First-principles data

According to r2SCAN, the (001) BaIn surface (Cmcm) (thickness t = 8.2 Å) has a specific surface energy of 0.50 J m⁻².
According to vdW-DF3-opt2, a neutral Ca monovacancy in Ca2InPd (P4/mmm) (vs. pure elements, 32 atoms/cell) (remark: doubtful: it includes the strain energy of another functional's geometry) has an E_form of 1.54 eV.
According to r2SCAN, the (010) MoV surface (Pmmn) (thickness t = 13.0 Å) has a density of states within about 0.2 eV of the Fermi energy of 0.934 states/eV per atom.
At the r²SCAN+D3(BJ) level, the (001) Sb2Zn surface (P43212) (thickness t = 10.5 Å) shows a calculated E_gap of 1.03 eV.
According to r2SCAN, the (10-10) In3NiSn2Y3 surface (P-62m) (thickness t = 13.0 Å) has a specific surface energy of 0.78 J m⁻².
At the TM level, AlGe3W2 (Amm2) (remark: doubtful: it includes the strain energy of another functional's geometry) shows a formation energy from the elements of -0.16 eV/atom.
According to HISS, Ta substituting for Ti (8-fold site) in Ru3Ti4W (P4/mmm) (1 of 16 replaced) has a density of states within about 0.4 eV of the Fermi energy of 0.339 states/eV per atom.
According to GAM, the (110) surface of NiAsO4 (I41md) (13.2 Å film) (remark: doubtful: it includes the strain energy of another functional's geometry) has a specific surface energy of 0.22 J m⁻².